Computed values

We ran HSE06-D3(BJ)//r2SCAN+rVV10 on the reaction N-H* + TiCl4 → N-TiCl3* + HCl at a full inhibitor layer of acetic acid (bound by AcOH + NH2* → C2H3O2* + NH3; 4.3 per nm²) on NH2/NH-terminated amorphous Si3N4 (4.3 NH2/nm², 4.3 NH/nm²) (1.16 nm² periodic slab model) (remark: not checked against measurements; its edge-sharing tetrahedra may be unusually reactive; one patch of a glass that a learned potential made; the slab has a lower form) and found that its ΔE‡ relative to the separated reactants is 0.22 eV, its transition-state energy relative to the adsorbed state is 1.37 eV, its final-state energy with products adsorbed, relative to reactants at infinite separation is -0.22 eV and its reaction energy from the separated reactants to the separated products is -0.13 eV.
We ran rev-vdW-DF2//r2SCAN+rVV10 on the reaction O-H* + Mo(MeCp)(CO)2(NO) → O-Mo(CO)2(NO)* + MeCpH (Mo(MeCp)(CO)2(NO) = dicarbonyl(methylcyclopentadienyl)(nitrosyl)molybdenum) at a full inhibitor layer of aniline (bound by aniline + OH* → C6H6N* + H2O; 4.5 per nm²), less one molecule per cell, on amorphous Al2O3 with 7.2 OH per 100 Å² of surface (1.11 nm² periodic slab model) (remark: not checked against measurements; from a constrained structure, not a true saddle; one patch of a glass that a learned potential made; the slab has a lower form) and found that its ΔE‡ relative to the separated reactants is 4.48 eV, its transition-state energy relative to the adsorbed state is 5.02 eV and its ΔE_TS, inhibited minus uninhibited surface, each at its best site is 4.18 eV.
When the reaction O-H* + HfCl4 → O-HfCl3* + HCl at a full inhibitor layer of butylphosphonic acid (bound by BuPO3H2 + OH* → PC4H10O3* + H2O; 3.4 per nm²), less one molecule per cell, on amorphous SiO2 with 4.1 OH per nm² (1.45 nm² cell) is calculated with r2SCAN+rVV10 (remark: not checked against measurements; one patch of a glass that a learned potential made; the slab has a lower form), the ΔE‡ relative to the separated reactants is -1.01 eV, the transition-state energy relative to the adsorbed state is 1.30 eV, the ΔE_TS, inhibited minus uninhibited surface, each at its best site is -0.28 eV, the final-state energy with products adsorbed, relative to reactants at infinite separation is -1.05 eV and the reaction energy from the separated reactants to the separated products is -0.95 eV.
When the reaction O-[C4H12NSi]* + MoO2Cl2 → O-MoOCl2(O[C4H12NSi])* at a full inhibitor layer of bis(dimethylamino)dimethylsilane (bound by SiMe2(NMe2)2 + H* → SiC4H12N* + C2H7N; 3.1 per nm²) on amorphous Ta2O5 with 4.7 OH per nm² (1.27 nm² cell) is calculated with HSE06-D3(BJ)//r2SCAN+rVV10 (remark: not checked against measurements; one patch of a glass that a learned potential made; the slab has a lower form), the ΔE‡ relative to the separated reactants is 1.41 eV, the transition-state energy relative to the adsorbed state is 2.33 eV and the final-state energy with products adsorbed, relative to reactants at infinite separation is -0.15 eV.